Simulation summary

We ran r2SCAN-D4//ωB97X-D3(BJ) on the gas-phase dissociative electron attachment e⁻ + FeBr2(CO)4 → FeBr(CO)4⁻ + Br (remark: not checked against measurements; the double hybrid and the other functionals disagree) and found that its 0 K thermochemical threshold energy is -0.94 eV. We ran r2SCAN+rVV10 on an S atom (in O2S; bonded to 2 O, and to Si of the surface) of reacted SO2 (inserted into a surface Si-Si bond) on H-terminated Si(100)-(2×1) (one H per dimer atom) (adsorbate coverage of 0.85 per nm²) (remark: other products may be lower) and found that its smallest bonded S–O distance is 1.47 Å, its longest S–O bond is 1.66 Å, its S–Si bond length to the surface is 2.29 Å and its height along the surface normal, measured from the adsorbate-free slab's topmost heavy atom is 1.8 Å. We ran transition-state theory on rev-vdW-DF2//r2SCAN+rVV10 on the reaction MoCp2H2 → MoH2(C5H5)* + C5H5* (MoCp2H2 = bis(cyclopentadienyl)dihydridomolybdenum) on bare TiN(100) slab (lateral cell area 1.16 nm², under 10 Pa of gas) (remark: this method missed its lab check on sticking probabilities; a higher saddle may lie on the way; crowded by its periodic images; the adsorbed molecule has a nearly broken bond; the product can fall back, so it assumes a further step that takes 1 s) and found that its log10 of net reaction events per site per second at 150 °C, disregarding competing reactions is 1.6, its log10 of net reaction events per site per second at 250 °C, disregarding competing reactions is 1.4, its log10 of net reaction events per site per second at 350 °C, disregarding competing reactions is 1.2 and its log10 of net reaction events per site per second at 450 °C, disregarding competing reactions is -0.1. When the reaction [C2H5O]* + Ru(dmbd)(CO)3 → [C2H5O]Ru(dmbd)(CO)2* + CO (Ru(dmbd)(CO)3 = tricarbonyl(2,3-dimethylbutadiene)ruthenium) at a full inhibitor layer of ethanol (bound by EtOH → C2H5O* + ½ H2; 5.7 per nm²), less one molecule per cell, on clean ruthenium (0001) surface (lateral cell area 1.57 nm², under 10 Pa of gas) is calculated with transition-state theory on optB88-vdW//r2SCAN+rVV10 (remark: not checked against measurements; from a constrained structure, not a true saddle; the top may be a constrained point on the way into the layer; with estimated vibrations), the log10 of net reaction events per site per second at 150 °C, disregarding competing reactions is -11.3, the log10 of net reaction events per site per second at 250 °C, disregarding competing reactions is -9.7 and the log10 of net reaction events per site per second at 350 °C, disregarding competing reactions is -8.5. When a C atom (in C3H7Cl2Si; bonded to 2 H and 2 C) of reacted Si(nPr)Cl3 (split into C3H7Cl2Si (on O) and Cl (on Mo)) on (110) surface of molybdenum with a 2×1 superstructure of oxygen in threefold hollows at half-monolayer coverage (adsorbate coverage of 0.89 per nm²) is calculated with PBEsol ΔSCF on r2SCAN+rVV10 geometries (remark: its lab check passed, but had no case like this; other products may be lower), the C 1s BE (vs. EF, one-point calibration to experiment) is 284.61 eV. We ran r2SCAN+rVV10 with spin–orbit coupling on Sn substitutional at the S site of freestanding single-layer 2H-MoS₂ (remark: such values missed their lab check) and found that its (+/2+) charge transition level above the VBM is -0.74 eV, its (+/2+) charge transition level below the CBM is 2.46 eV, its vacuum-aligned ε(+2/+1) is -6.86 eV, its (0/+) charge transition level above the VBM is 0.13 eV, its donor ionization energy (0/+) is 1.60 eV and its vacuum-aligned ε(+1/0) is -5.99 eV. When a single Cu adatom on Cu(111) with a quarter monolayer of N is calculated with RPBE (remark: the same calculation in r2SCAN+rVV10 missed its lab check on metal adatoms; the added element's arrangement is assumed), the adsorption energy referenced to the isolated gas-phase atom (negative if bound) is -3.049 eV. We ran ωB97M-V//ωB97X-D3(BJ) on ion-pair production in the gas phase (e + CCl₂ → CCl⁺ + Cl⁻ + e) (remark: not checked against measurements) and found that its 0 K thermochemical threshold energy is 8.56 eV.